First-principles data

Task: estimate the PBEsol on HSE06 geometries result for the copper–nitrogen complex (Cu_Zn–N_O) in wurtzite zinc monoxide (charge -1, spin 1/2, about C3v symmetry, nucleus: N with 1 Cu at 1.87 Å and 3 Zn at 1.92 Å, part of the defect, 1.87 Å from the atom with the most spin).
Answer: isotropic hyperfine parameter A_iso of ¹⁴N 16.6 MHz, nitrogen-14 anisotropic hyperfine parameter (A∥ − a)/2 11.7 MHz, CQ(¹⁴N) 1.74 MHz and local spin population from Voronoi analysis 0.259 electrons

Q: What does r2SCAN on HSE06 geometries give for O on N's site next to S on N's site in BN in F-43m (charge +1, spin 1/2, about Cs symmetry, nucleus: N with 4 B at 1.55 to 1.57 Å, 3.68 Å from the atom with the most spin, mean of 2 alike) (remark: this charge is never the stable one; in a test radical the isotropic part was over 25% off the all-electron value)?
A: The isotropic hyperfine parameter A_iso of ¹⁴N is 9.85 MHz and the nitrogen-14 anisotropic hyperfine parameter (A∥ − a)/2 is 0.38 MHz.

Task: estimate the DD-PBE0 on HSE06 geometries result for the zirconium–nitrogen complex (Zr_Al–N_i) in wurtzite aluminium nitride in P63mc (charge -1, spin 1/2, about C1 symmetry, nucleus: N with 3 Al at 1.76 to 2.00 Å and 1 Zr at 2.05 Å, part of the defect, 2.06 Å from the atom with the most spin) (remark: this charge is never the stable one).
Answer: isotropic hyperfine parameter A_iso of ¹⁴N 36.2 MHz, nitrogen-14 anisotropic hyperfine parameter (A∥ − a)/2 22.2 MHz, CQ(¹⁴N) 2.04 MHz and local spin population from Voronoi analysis 0.399 electrons

Task: estimate the DD-PBE0 on HSE06 geometries result for N on O's site next to P on Si's site in HfSiO4 in I41/amd (charge -1, spin 1/2, about C1 symmetry, nucleus: N with 1 P at 1.56 Å and 2 Hf at 2.10 to 2.20 Å, part of the defect, 4.35 Å from the atom with the most spin) (remark: this charge is never the stable one).
Answer: isotropic hyperfine parameter A_iso of ¹⁴N 0.89 MHz, nitrogen-14 anisotropic hyperfine parameter (A∥ − a)/2 0.08 MHz, CQ(¹⁴N) 1.58 MHz and local spin population from Voronoi analysis 0.001 electrons